{"compound": "CdCu₂GeS₂Se₂", "space_group": "Fmm2", "system": "Ge vacancy defect (VGe)", "method": "r2SCAN with HSE06 band edges", "emission FWHM at 300 K for electron capture in charge state +2 [eV]": 0.29}
{"compound": "O3-NaO₂Rh", "system": "Ca substituting for Na (CaNa)", "method": "r2SCAN with HSE06 band edges", "remark": "further charges may be stable", "300 K emission peak width (FWHM) for capture of a VBM hole by the 0 charge state [eV]": 0.55}
{"compound": "pre-perovskite O₃PbTi", "system": "F substituting for O (FO), site 8h at 0.26 0.55 0", "method": "r2SCAN with HSE06 band edges", "remark": "further charges may be stable", "300 K emission peak width (FWHM) for capture of a VBM hole by the 0 charge state [eV]": 0.61}
{"compound": "GeTa2O6", "space_group": "Cc", "system": "interstitial Ge", "method": "r2SCAN with HSE06 band edges", "remark": "further charges may be stable", "emission FWHM at 300 K for electron capture in charge state +4 [eV]": 0.54}